Crystal & System & Theory & Remark & Result \\
\hline
reaction [Sb(OH)4]⁻ + H4SiO4 ⇌ [Sb(H2SiO4)(OH)2(H2O)]⁻ + H2O in aqueous solution & ligand, in any protonation state: silicate & r²SCAN-D4/SMD//B3LYP-D4 with no outer waters & not checked against measurements, and ωB97M-V/SMD's mean absolute error on binding constants is 8.1 log units & logarithm of the equilibrium constant (log_10 K) at 25 °C 3.0 \\
binding of neutral C3H4O4 to [Hf(C3H2O4)(OH)2(H2O)4] in water yielding [Hf(C3H2O4)2(H2O)3] and 3 H2O & ligand, in any protonation state: malonate & ωB97M-V/SMD//B3LYP-D4 with 12 explicit outer waters & not checked against measurements, and ωB97M-V/SMD's mean absolute error on binding constants is 1.8 log units & logarithm of the equilibrium constant (log_10 K) at 25 °C 9.9; ΔG°_rxn(25 °C) -56.3 kJ/mol \\
the aqueous equilibrium [MoO3(OH)]⁻ + C3H6O3 ⇌ [MoO2(C3H4O3)(OH)(H2O)]⁻ & ligand, in any protonation state: L-lactate & DLPNO-CCSD(T)/CBS//B3LYP-D4 plus ωB97M-V/SMD solvation with no outer waters & not checked against measurements, and ωB97M-V/SMD's mean absolute error on binding constants is 8.1 log units & logarithm of the equilibrium constant (log_10 K) at 25 °C 1.2 \\
the aqueous equilibrium [Hf(OH)2(H2O)6]²⁺ + H3PO4 ⇌ [Hf(HPO4)(H2O)6]²⁺ + 2 H2O & ligand, in any protonation state: phosphate & PBE0-D3(BJ)/SMD//B3LYP-D4 with no outer waters & not checked against measurements, and ωB97M-V/SMD's mean absolute error on binding constants is 8.1 log units & logarithm of the equilibrium constant (log_10 K) at 25 °C 8.9 \\
reaction [VO2(OH)2]⁻ + C2H2O4 ⇌ [VO2(C2O4)(H2O)]⁻ + H2O in aqueous solution & ligand, in any protonation state: oxalate & LC-ωPBE-D3(BJ)/SMD//B3LYP-D4 with no outer waters & not checked against measurements, and ωB97M-V/SMD's mean absolute error on binding constants is 8.1 log units & logarithm of the equilibrium constant (log_10 K) at 25 °C 8.0 \\
the aqueous equilibrium [Ge(OH)5]⁻ + H3PO4 ⇌ [Ge(HPO4)(OH)3]⁻ + 2 H2O & ligand, in any protonation state: phosphate & PBE0-D3(BJ)/SMD//B3LYP-D4 with no outer waters & not checked against measurements, and ωB97M-V/SMD's mean absolute error on binding constants is 8.1 log units & logarithm of the equilibrium constant (log_10 K) at 25 °C 11.9 \\
the aqueous equilibrium [SiO(C6H4O2)(OH)2]²⁻ + C6H6O2 ⇌ [Si(C6H4O2)2(OH)2]²⁻ + H2O & ligand, in any protonation state: catecholate & r²SCAN-D4/SMD//B3LYP-D4 with no outer waters & not checked against measurements, and ωB97M-V/SMD's mean absolute error on binding constants is 8.1 log units & logarithm of the equilibrium constant (log_10 K) at 25 °C 11.1 \\
the aqueous equilibrium [SiO2(OH)2]²⁻ + C6H6O ⇌ [SiO2(C6H5O)(OH)]²⁻ + H2O & ligand, in any protonation state: phenolate & PBE0-D3(BJ)/SMD//B3LYP-D4 with 12 explicit outer waters & not checked against measurements, and ωB97M-V/SMD's mean absolute error on binding constants is 1.8 log units & logarithm of the equilibrium constant (log_10 K) at 25 °C -2.8 \\
reaction [MoO2(OH)2(H2O)] + C3H6O3 ⇌ [MoO2(C3H5O3)(OH)(H2O)] + H2O in aqueous solution & ligand, in any protonation state: L-lactate & PBE0-D3(BJ)/SMD//B3LYP-D4 with no outer waters & not checked against measurements, and ωB97M-V/SMD's mean absolute error on binding constants is 8.1 log units & logarithm of the equilibrium constant (log_10 K) at 25 °C 1.1 \\
binding of H4SiO4 to [Zr(H3SiO4)(OH)3(H2O)2] in water to give [Zr(H3SiO4)2(OH)2(H2O)3] & ligand, in any protonation state: silicate & ωB97M-V/SMD//B3LYP-D4 with no outer waters & not checked against measurements, and ωB97M-V/SMD's mean absolute error on binding constants is 8.1 log units & logarithm of the equilibrium constant (log_10 K) at 25 °C -0.4; ΔG°_rxn(25 °C) 2.1 kJ/mol \\
reaction [Hf(OH)4(H2O)2] + CH2O2 ⇌ [Hf(CHO2)(OH)3(H2O)2] + H2O in aqueous solution & ligand, in any protonation state: formate & ωB97M-V/SMD//B3LYP-D4 with 12 explicit outer waters & not checked against measurements, and ωB97M-V/SMD's mean absolute error on binding constants is 1.8 log units & logarithm of the equilibrium constant (log_10 K) at 25 °C 5.3; ΔG°_rxn(25 °C) -30.2 kJ/mol \\
reaction [Si(OH)4] + C2H4O3 ⇌ [Si(C2H2O3)(OH)2(H2O)] + H2O in aqueous solution & ligand, in any protonation state: glycolate & LC-ωPBE-D3(BJ)/SMD//B3LYP-D4 with no outer waters & not checked against measurements, and ωB97M-V/SMD's mean absolute error on binding constants is 8.1 log units & logarithm of the equilibrium constant (log_10 K) at 25 °C -4.1 \\
the aqueous equilibrium [VO2(H2O)4]⁺ + C2H4O2 ⇌ [VO2(C2H4O2)(H2O)3]⁺ + H2O & ligand, in any protonation state: acetate & LC-ωPBE-D3(BJ)/SMD//B3LYP-D4 with no outer waters & not checked against measurements, and ωB97M-V/SMD's mean absolute error on binding constants is 8.1 log units & logarithm of the equilibrium constant (log_10 K) at 25 °C -0.3 \\
reaction [Hf(OH)4(H2O)2] + H4SiO4 ⇌ [Hf(H3SiO4)(OH)3(H2O)2] + H2O in aqueous solution & ligand, in any protonation state: silicate & r²SCAN-D4/SMD//B3LYP-D4 with no outer waters & not checked against measurements, and ωB97M-V/SMD's mean absolute error on binding constants is 8.1 log units & logarithm of the equilibrium constant (log_10 K) at 25 °C 4.1 \\
aqueous equilibrium [TaO(OH)4(H2O)]⁻ + C2H2O4 ⇌ [Ta(C2O4)(OH)4]⁻ + 2 H2O & ligand, in any protonation state: oxalate & ωB97M-V/SMD//B3LYP-D4 with 12 explicit outer waters & not checked against measurements, and ωB97M-V/SMD's mean absolute error on binding constants is 1.8 log units & logarithm of the equilibrium constant (log_10 K) at 25 °C 13.7; ΔG°_rxn(25 °C) -77.9 kJ/mol \\
binding of neutral C5H8O2 to [NbO(OH)3(H2O)2] in water yielding [NbO(C5H7O2)(OH)2(H2O)] and 2 H2O & ligand, in any protonation state: acetylacetonate & LC-ωPBE-D3(BJ)/SMD//B3LYP-D4 with no outer waters & not checked against measurements, and ωB97M-V/SMD's mean absolute error on binding constants is 8.1 log units & logarithm of the equilibrium constant (log_10 K) at 25 °C 5.8 \\
binding of neutral C3H7NO2 to [Hf(OH)4(H2O)2] in water yielding [Hf(C3H6NO2)(OH)3(H2O)] and 2 H2O & ligand, in any protonation state: β-alaninate & r²SCAN-D4/SMD//B3LYP-D4 with no outer waters & not checked against measurements, and ωB97M-V/SMD's mean absolute error on binding constants is 8.1 log units & logarithm of the equilibrium constant (log_10 K) at 25 °C 3.7 \\
reaction [MoF5(OH)]⁻ + HF ⇌ [MoF6]⁻ + H2O in aqueous solution & - & ωB97M-V/SMD//B3LYP-D4 with no outer waters & not checked against measurements, and ωB97M-V/SMD's mean absolute error on binding constants is 8.1 log units & logarithm of the equilibrium constant (log_10 K) at 25 °C 3.3; ΔG°_rxn(25 °C) -19.0 kJ/mol \\
reaction [WO2(OH)2(H2O)2] + HF ⇌ [WO2F(OH)(H2O)2] + H2O in aqueous solution & - & PBE0-D3(BJ)/SMD//B3LYP-D4 with no outer waters & not checked against measurements, and ωB97M-V/SMD's mean absolute error on binding constants is 8.1 log units & logarithm of the equilibrium constant (log_10 K) at 25 °C 6.7 \\
aqueous equilibrium [NbO(OH)4(H2O)]⁻ + C4H6O6 ⇌ [NbO(C4H4O6)(OH)2]⁻ + 3 H2O & ligand, in any protonation state: L-tartrate & LC-ωPBE-D3(BJ)/SMD//B3LYP-D4 with no outer waters & not checked against measurements, and ωB97M-V/SMD's mean absolute error on binding constants is 8.1 log units & logarithm of the equilibrium constant (log_10 K) at 25 °C 15.0 \\
binding of neutral C6H6O2 to [Hf(OH)4(H2O)2] in water yielding [Hf(C6H4O2)(OH)2(H2O)2] and 2 H2O & ligand, in any protonation state: catecholate & ωB97M-V/SMD//B3LYP-D4 with no outer waters & not checked against measurements, and ωB97M-V/SMD's mean absolute error on binding constants is 8.1 log units & logarithm of the equilibrium constant (log_10 K) at 25 °C 5.6; ΔG°_rxn(25 °C) -32.2 kJ/mol \\
the aqueous equilibrium [TiO(OH)4]²⁻ + Cl⁻ + H⁺ ⇌ [TiO2Cl(OH)]²⁻ + 2 H2O & - & r²SCAN-D4/SMD//B3LYP-D4 with no outer waters and a literature proton hydration energy & not checked against measurements, and ωB97M-V/SMD's mean absolute error on binding constants is 8.1 log units & logarithm of the equilibrium constant (log_10 K) at 25 °C 10.6 \\
aqueous equilibrium [Sb(OH)3] + H3PO4 + H2O ⇌ [Sb(H2PO4)(OH)2(H2O)2] & ligand, in any protonation state: phosphate & r²SCAN-D4/SMD//B3LYP-D4 with no outer waters & not checked against measurements, and ωB97M-V/SMD's mean absolute error on binding constants is 8.1 log units & logarithm of the equilibrium constant (log_10 K) at 25 °C 2.1 \\
the aqueous equilibrium [Ti(OH)4(H2O)2] + H3PO4 ⇌ [TiO(HPO4)(H2O)4] + H2O & ligand, in any protonation state: phosphate & PBE0-D3(BJ)/SMD//B3LYP-D4 with 12 explicit outer waters & not checked against measurements, and ωB97M-V/SMD's mean absolute error on binding constants is 1.8 log units & logarithm of the equilibrium constant (log_10 K) at 25 °C 6.7 \\